* C16H32Co3N6O16S2 in P-1: r²SCAN+rVV10 energy above hull 156 meV/atom, cohesive energy 4.51 eV/atom, density 2.16 g/cm³
* Bi1 Cs5 Mo4 O16 in C2/c: r²SCAN electrons per atom (filled shells, Mo 4d) 3.5, band centre from the valence band top (filled shells, Mo 4d) -3.41 eV, electrons per atom (filled shells, O 2p) 4.8, band centre from the valence band top (filled shells, O 2p) -1.81 eV
* Mg2 Pd8 Se1 in Immm: r²SCAN mean interband ε2 from 800 to 2500 nm 40
* Pt4 Sn5 in P6$_{3}$/mmc: r²SCAN unscreened plasma energy of free electrons 6.03 eV, least unscreened plasma energy over polarisations 4.01 eV, lowest plasmon 14.90 eV, plasmonic quality −ε1/ε2 at 633 nm 0.17, sunlight absorbed by an opaque piece 36 %, daylight through a 10 nm film 27 %
* Bi1 Ca1 O6 Ru1 in P$\bar{3}$1c: r²SCAN electron density of states mass 2.2 m_e, effective density of conduction states at 300 K 8e+19 per cm³, distance to the next conduction band of its spin 0.00 eV, hole mass 2.9 m_e, hole density of states mass 4.4 m_e, effective density of valence states at 300 K 2.3e+20 per cm³
* Ca5 Ni3 in I4/mcm: r²SCAN states at the Fermi level per eV per atom of its element (Ca 3d) 0.39, states at the Fermi level per eV per atom of its element (Ni 3d) 0.39
* Bi1 S2 Sc1 in P2/c: r²SCAN+rVV10 quadrupole coupling size (Sc) 2.84 MHz, highest NQR line (Sc) 0.608 MHz, field gradient Vzz (S) 5.87 ×10²¹ V/m², field gradient's asymmetry (S) 0.01, quadrupole coupling size (S) 9.86 MHz, highest NQR line (S) 4.93 MHz
* CsPrSiO4 in P21/m: HSE06 (remark: 4f levels left out) calculated band gap 6.2 eV